DFT results

Task: estimate the rev-vdW-DF2 result for Ru(PF3)5 adsorbed on Ru(0001) with an I precoverage of 2.5 nm⁻² (1.59 nm² cell) (remark: the layer has a lower arrangement that the search missed; the search may have missed a lower arrangement of the layer).
Answer: largest Ru-P bond length inside the adsorbate 2.26 Å and largest F-P bond length inside the adsorbate 1.59 Å